Simulation summary

BaAuSn$_{2}$Ge (barium gold tin germanide) (I4mm, tetragonal) by r2SCAN meta-GGA → V$_{zz}$(Ge) -5.06 ×10²¹ V/m², EFG asymmetry parameter η at the Ge site 0.00, magnitude of e²qQ/h at the Ge site 24.0 MHz, highest-frequency Ge NQR line 4.00 MHz
CuMnAsS$_{4}$ (Imma, orthorhombic) by r2SCAN meta-GGA → V$_{zz}$(Cu) 0.44 ×10²¹ V/m², EFG asymmetry parameter η at the Cu site 0.22, magnitude of e²qQ/h at the Cu site 2.36 MHz, highest-frequency Cu NQR line 1.19 MHz, V$_{zz}$(Mn) -0.38 ×10²¹ V/m², EFG asymmetry parameter η at the Mn site 0.33
Cu3TaTe2Se2 (Cmm2) by r2SCAN+rVV10 → V$_{zz}$(Ta) 3.58 ×10²¹ V/m², EFG asymmetry parameter η at the Ta site 0.52, magnitude of e²qQ/h at the Ta site 274 MHz, highest-frequency Ta NQR line 57.2 MHz, V$_{zz}$(Te) -9.23 ×10²¹ V/m², EFG asymmetry parameter η at the Te site 0.11
intermetallic Y$_{3}$RuCu (Pmmn, orthorhombic) by r2SCAN meta-GGA → V$_{zz}$(Ru) 6.18 ×10²¹ V/m², EFG asymmetry parameter η at the Ru site 0.15, magnitude of e²qQ/h at the Ru site 68.7 MHz, highest-frequency Ru NQR line 20.5 MHz, V$_{zz}$(Cu) 3.94 ×10²¹ V/m², EFG asymmetry parameter η at the Cu site 0.10
CdTcO$_{4}$I (C2/m, monoclinic) by r2SCAN meta-GGA → V$_{zz}$(Cd) 6.67 ×10²¹ V/m², EFG asymmetry parameter η at the Cd site 0.26, V$_{zz}$(Tc) -1.13 ×10²¹ V/m², EFG asymmetry parameter η at the Tc site 0.02, magnitude of e²qQ/h at the Tc site 3.53 MHz, highest-frequency Tc NQR line 0.589 MHz
intermetallic Hf$_{2}$FeCo$_{2}$ (Immm, orthorhombic) by r2SCAN meta-GGA → V$_{zz}$(Hf) -8.91 ×10²¹ V/m², EFG asymmetry parameter η at the Hf site 0.16, magnitude of e²qQ/h at the Hf site 726 MHz, highest-frequency Hf NQR line 155 MHz, V$_{zz}$(Fe) 6.77 ×10²¹ V/m², EFG asymmetry parameter η at the Fe site 0.73
NaMg$_{3}$Si$_{4}$O$_{11}$F (C2, monoclinic) by r2SCAN meta-GGA → V$_{zz}$(F) -2.04 ×10²¹ V/m², EFG asymmetry parameter η at the F site 0.07
C18H16FNO (P21) by r2SCAN+rVV10 → V$_{zz}$(O) -23.1 ×10²¹ V/m², EFG asymmetry parameter η at the O site 0.87, magnitude of e²qQ/h at the O site 14.3 MHz, highest-frequency O NQR line 3.87 MHz, V$_{zz}$(N) -13.7 ×10²¹ V/m², EFG asymmetry parameter η at the N site 0.68